With GGA-PBE, we obtain for Au2InSnSb2 (#160) an a-axis lattice constant of 4.909 angstrom, a c-axis length of 22.66 angstrom, a ρ of 9.174 g cm⁻³, an average nearest-neighbor distance of 2.887 angstrom, a smallest first-neighbour distance of tin of 2.864 angstrom and a largest Sn–ligand distance in the first coordination shell of 3.444 angstrom.

Calculations on CdB2ZrO6 (R-3) with GGA-PBE yield an a-axis lattice constant of 4.946 angstrom, a c-axis length of 15.95 angstrom, a ρ of 4.737 g cm⁻³, an average nearest-neighbor distance of 1.556 angstrom, a smallest first-neighbour distance of oxygen of 1.386 angstrom and a largest O–ligand distance in the first coordination shell of 1.386 angstrom.